Calculated properties

Formula; Theory; Remark; Binding energy to the surface (negative if bound) [eV]; E_form (ref. CH4(g), NH3(g), H2(g)) [eV]
HCN on Si-terminated TiSi(210) (b < c < a setting); r²SCAN+rVV10//rev-vdW-DF2; the same calculation in rev-vdW-DF2 missed its lab check; -1.92; 1.66